First-principles data

Q: What does r²SCAN+rVV10 give for Al2Te3 (space group Cc)?
A: The effective mass of electrons is 0.54 m_e.

Task: estimate the r²SCAN+rVV10 result for C11H8ClN3O (space group P-1).
Answer: effective mass of electrons 5.00 m_e

Task: estimate the r²SCAN+U result for BaLa3Mn4O10 (space group Cc).
Answer: effective mass of electrons 3.00 m_e

Q: What does r²SCAN+rVV10 give for Ba2CuO2I2 (space group I4/mmm)?
A: The effective mass of electrons is 0.99 m_e.

Task: estimate the r²SCAN result for Al5Bi3O12 (space group Ia-3d, cubic).
Answer: effective mass of electrons 2.30 m_e

Task: estimate the r²SCAN result for YCe2Li3Se6 (space group C2/m, monoclinic).
Answer: effective mass of electrons 0.96 m_e

Task: estimate the r²SCAN result for ThLi8Se6 (space group R-3, rhombohedral).
Answer: effective mass of electrons 1.30 m_e

Q: What does r²SCAN+rVV10 give for SnRb6Br8 (space group R-3, rhombohedral)?
A: The effective mass of electrons is 2.50 m_e.

Q: What does r²SCAN+U give for Mn2RaO3 (space group Immm, orthorhombic)?
A: The effective mass of electrons is 0.35 m_e.

Q: What does r²SCAN give for CuRb2F5 (space group P4/mmm, tetragonal)?
A: The effective mass of electrons is 3.00 m_e.

Task: estimate the r²SCAN+rVV10 result for CHF2KO4S2 (space group P21/c).
Answer: effective mass of electrons 8.50 m_e

Task: estimate the r²SCAN+U result for FeCsBP3O11 (space group Pnma, orthorhombic).
Answer: effective mass of electrons 26.00 m_e